GGA-PBEsol predicts that CoPd3Ni (Cm) (lattice fixed to that of Pd3RhNi) has a net magnetic moment μ of 0.7 μ_B/atom.
GGA-PBEsol predicts that BeAg2SnSe4 (I-42m) has a heat of formation of -0.3 eV/atom.
GGA-PBEsol predicts that Ba2Au4Zn3Ga (P-4m2) (biaxial ε_∥ = +3%, (001) plane) has a cell volume per atom of 22 Å³ per atom.
r2SCAN meta-GGA predicts that MgTaAu6 (P4/mmm) (biaxial ε_∥ = -2.4%, (100) plane) has an average DOS within approximately ±0.2 eV of the Fermi level of 0.615 states/eV per atom, an E_strain of 2.669 meV atom⁻¹ and a direction-averaged in-plane stress σ_ip (positive for tension) of -1.405 GPa.